HSE06 predicts that the copper nickel tantalum oxide CuNi7Ta16O48 (P-1, no. 2) (remark: the magnetic order is undecided) has a total magnetic moment per atom of 0.01 μ_B/atom.
r²SCANh gives Ba8PbZn15O24 (Fmm2) a total magnetic moment per atom of 0.00 μ_B/atom.
r²SCAN+U gives gamma-iron orthosilicate a total magnetic moment per atom of 0.00 μ_B/atom.
HSE06+D3 gives wurtzite gallium arsenide a total magnetic moment per atom of 0.00 μ_B/atom.
r²SCAN gives the molybdenum zinc boride Mo3Zn3B (Fd-3m, no. 227) a total magnetic moment per atom of 0.00 μ_B/atom.
r²SCANh gives Cu16TlB15Se32 (I-4, no. 82) a total magnetic moment per atom of 0.00 μ_B/atom.
r²SCAN predicts that Ag6ZnIn3 (P21/m) has a total magnetic moment per atom of 0.00 μ_B/atom.
HSE06 gives CuAs2O6 (C2/m, no. 12) a total magnetic moment per atom of 0.00 μ_B/atom.
r²SCAN+rVV10 gives intermetallic Nb3Ni (Fm-3m, no. 225) a total magnetic moment per atom of 0.00 μ_B/atom.
HSEsol gives the strontium fluoride Sr2F5 (C2/m, no. 12) a total magnetic moment per atom of 0.00 μ_B/atom.
r²SCAN+U gives double perovskite Ba2NiMoO6 (Fm-3m) a total magnetic moment per atom of 0.00 μ_B/atom.
r²SCAN gives WMnPt6 (P4/mmm) a total magnetic moment per atom of 0.00 μ_B/atom.
r²SCAN gives intermetallic TcNi (P4/mmm, no. 123) a total magnetic moment per atom of 0.00 μ_B/atom.
r²SCAN gives intermetallic Pd5Al2 (Ibam, no. 72) a total magnetic moment per atom of 0.00 μ_B/atom.
HSE06 predicts that SnSiO3 (P2/c) has a total magnetic moment per atom of 0.00 μ_B/atom.
r²SCAN predicts that the gadolinium cobalt germanide Gd3Co4Ge4 (I-43m, no. 217) has a total magnetic moment per atom of 0.00 μ_B/atom.
r²SCAN predicts that intermetallic TaPt6Zn (Fm-3m, no. 225) has a total magnetic moment per atom of 0.00 μ_B/atom.
r²SCAN+rVV10 predicts that Ho5Sb4Se (I4/m, no. 87) (remark: 4f moments left out) has a total magnetic moment per atom of 0.00 μ_B/atom.
r²SCAN+rVV10 predicts that the lanthanum tin iodide La4SnI5 (C2/m, no. 12) has a total magnetic moment per atom of 0.00 μ_B/atom.
r²SCANh gives the magnesium titanium niobium oxide Mg4Ti5NbO16 (P1, no. 1) a total magnetic moment per atom of 0.00 μ_B/atom.
r²SCAN+rVV10 predicts that PtNb8Se20 (C2/m) has a total magnetic moment per atom of 0.00 μ_B/atom.
r²SCAN+rVV10 predicts that the barium magnesium antimonide BaMg2Sb2 (P-3m1, no. 164) has a total magnetic moment per atom of 0.00 μ_B/atom.
HSE06 gives Ba4Mg(CN2)4F2 (I-4) a total magnetic moment per atom of 0.00 μ_B/atom.
r²SCAN gives SrAlSiH (P3m1) a total magnetic moment per atom of 0.00 μ_B/atom.